According to ωB97M-V//ωB97X-D3(BJ), the gas-phase electron-impact dissociative ionization MoI₃ + e⁻ → I⁺ + MoI₂ + 2e⁻ (remark: not checked against measurements; includes a large, rough spin-orbit shift) has a thermochemical threshold energy at 0 K of 12.72 eV.
At the ωB97M-V//ωB97X-D3(BJ) level, the gas-phase dissociative electron attachment e⁻ + MgEt(NH2) → MgEt⁻ + NH2 (remark: not checked against measurements) shows a thermochemical threshold energy at 0 K of 2.76 eV.
According to PBE0-D3(BJ)//ωB97X-D3(BJ), the dissociative attachment process e + CH₂FCF₃ → F + CF₃CH₂⁻ in the gas phase (parent molecule: 1,1,1,2-tetrafluoroethane) (remark: not checked against measurements) has a thermochemical threshold energy at 0 K of 3.27 eV.
According to B2GP-PLYP-D3(BJ)//ωB97X-D3(BJ), the dissociative attachment process e + WF₆ → F + WF₅⁻ in the gas phase (remark: not checked against measurements) has a thermochemical threshold energy at 0 K of 2.79 eV.
According to ωB97M-V//ωB97X-D3(BJ), the gas-phase dissociative electron attachment e⁻ + Ta(NtBu)H → TaH⁻ + NtBu (remark: not checked against measurements; a ground state's spin is unsure; spin-contaminated; lacks the spin-orbit correction) has a thermochemical threshold energy at 0 K of 5.18 eV.
According to r²SCAN-D4//ωB97X-D3(BJ), dissociative electron attachment to gas-phase InH₃(AsH₃) yielding H⁻ and InH₂(AsH₃) (remark: not checked against measurements) has a thermochemical threshold energy at 0 K of 2.29 eV.
At the r²SCAN-D4//ωB97X-D3(BJ) level, the gas-phase dissociative electron attachment e⁻ + GeMe3(CF3) → GeMe3⁻ + CF3 (remark: not checked against measurements) shows a thermochemical threshold energy at 0 K of 2.16 eV.
According to PBE0-D3(BJ)//ωB97X-D3(BJ), the gas-phase ion-pair formation e⁻ + IrOBr3 → IrOBr2⁺ + Br⁻ + e⁻ (remark: not checked against measurements) has a thermochemical threshold energy at 0 K of 7.82 eV.
At the ωB97M-V//ωB97X-D3(BJ) level, the Cl⁻ + Sc(SiH₃)Cl⁺ (rearranged) ion-pair channel of gas-phase Sc(SiH₃)Cl₂ under electron impact (remark: not checked against measurements) shows a thermochemical threshold energy at 0 K of 8.21 eV.
At the ωB97M-V//ωB97X-D3(BJ) level, the gas-phase dissociative ionization e⁻ + In(OMe) → In⁺ + OCH3 + 2 e⁻ (remark: not checked against measurements) shows a thermochemical threshold energy at 0 K of 9.11 eV.
At the B2GP-PLYP-D3(BJ)//ωB97X-D3(BJ) level, the gas-phase dissociative ionization e⁻ + GaH2(OH2) → GaH(OH2) + H⁺ + 2 e⁻ (remark: not checked against measurements) shows a thermochemical threshold energy at 0 K of 15.32 eV.
According to ωB97M-V//ωB97X-D3(BJ), the gas-phase dissociative electron attachment e⁻ + AlBr2I → AlBrI⁻ + Br (remark: not checked against measurements) has a thermochemical threshold energy at 0 K of 1.45 eV.
According to ωB97M-V//ωB97X-D3(BJ), the gas-phase electron-impact dissociative ionization HfCl₃(OH) + e⁻ → Cl⁺ + HfCl₂(OH) + 2e⁻ (remark: not checked against measurements) has a thermochemical threshold energy at 0 K of 18.27 eV.
At the ωB97M-V//ωB97X-D3(BJ) level, the gas-phase dissociative electron attachment e⁻ + InMeI → InI + CH3⁻ (remark: not checked against measurements) shows a thermochemical threshold energy at 0 K of 0.64 eV.
At the PBE0-D3(BJ)//ωB97X-D3(BJ) level, the gas-phase dissociative ionization e⁻ + GeH(OMe)3 → Ge(OMe)3 + H⁺ + 2 e⁻ (remark: not checked against measurements) shows a thermochemical threshold energy at 0 K of 16.95 eV.
At the ωB97M-V//ωB97X-D3(BJ) level, the electron-induced dipolar dissociation of gaseous SiF₂(OH) into F⁻ and SiF(OH)⁺ (remark: not checked against measurements) shows a thermochemical threshold energy at 0 K of 10.88 eV.
According to PBE0-D3(BJ)//ωB97X-D3(BJ), the H⁻ + RuH₂⁺ (rearranged) ion-pair channel of gas-phase RuH₃ under electron impact (remark: not checked against measurements) has a thermochemical threshold energy at 0 K of 9.29 eV.
According to PBE0-D3(BJ)//ωB97X-D3(BJ), dissociative electron ionisation of an isolated RhH(CO)₄ molecule into RhH(CO)₃⁺, neutral CO and 2 outgoing electrons (remark: not checked against measurements) has a thermochemical threshold energy at 0 K of 9.28 eV.
At the PBE0-D3(BJ)//ωB97X-D3(BJ) level, the gas-phase dissociative ionization e⁻ + CoCp(CO)2 → Co(CO)2 + Cp⁺ + 2 e⁻ (remark: not checked against measurements) shows a thermochemical threshold energy at 0 K of 11.62 eV.
According to ωB97M-V//ωB97X-D3(BJ), the dissociative attachment process e + GeH₃I → I + GeH₃⁻ in the gas phase (remark: not checked against measurements) has a thermochemical threshold energy at 0 K of 1.11 eV.
According to r²SCAN-D4//ωB97X-D3(BJ), the gas-phase dissociative ionization e⁻ + Ru(CO)2(PMe3) → Ru(CO)(PMe3) + CO⁺ + 2 e⁻ (remark: not checked against measurements; a ground state's spin is unsure) has a thermochemical threshold energy at 0 K of 15.94 eV.
According to r²SCAN-D4//ωB97X-D3(BJ), the gas-phase dissociative ionization e⁻ + TaCl4(SMe) → TaCl4 + SMe⁺ + 2 e⁻ (remark: not checked against measurements) has a thermochemical threshold energy at 0 K of 11.88 eV.
At the PBE0-D3(BJ)//ωB97X-D3(BJ) level, the reaction TiF₂Cl(g) + e⁻ → TiFCl⁺(g) + F(g) + 2e⁻ (remark: not checked against measurements; an electronic state is unsure) shows a thermochemical threshold energy at 0 K of 14.07 eV.
According to B2GP-PLYP-D3(BJ)//ωB97X-D3(BJ), the gas-phase dissociative electron attachment e⁻ + GeMeBr2 → GeBr2 + CH3⁻ (remark: not checked against measurements) has a thermochemical threshold energy at 0 K of 1.34 eV.